Computed values

compound; symmetry; system; functional; remark; work function [eV]
SiSbSe3; -; neutral Sb vacancy in a sheet, 30-atom cell; r²SCAN; doubtful; 5.77
La3In2 (010) surface; Immm; film 3.7 angstroms in thickness; GGA-PBEsol; -; 3.90